Calculated properties

| compound | system | functional | remark | lattice thermal conductivity κ_L (300 K, 1e17 defects/cm³) [W/m-K] | phonon thermal conductivity at 300 K and a defect density of 1 × 10¹⁸ cm⁻³ [W/m-K] | κ_lat(300 K) at a defect concentration of 1×10¹⁹ cm⁻³ [W/m-K] | κ_L at 300 K with 1 × 10²⁰ defects/cm³ [W/m-K] | κ_ph (T = 300 K, n_def = 1 × 10²¹ cm⁻³) [W/m-K] |
|---|---|---|---|---|---|---|---|---|
| bixbyite In2O3 | substitutional Mo impurity at the In site, In site with C2 symmetry, charge state +3, free-carrier scattering neglected | HSE06 (partly with r2SCAN force constants) + T-matrix and Boltzmann transport | the same calculation in r2SCAN missed its lab check on dopants that give free carriers; the defect's scattering is probably a little low | 12.8 | 12.7 | 12.4 | 10.2 | 5.82 |